{"formula": "tetragonal MnAl(001)/orthorhombic NdScO₃(100)", "xc": "r2SCAN+rVV10", "remark": "this method failed a lab check: work of separation", "interfacial work of separation [J m-2]": 1.69}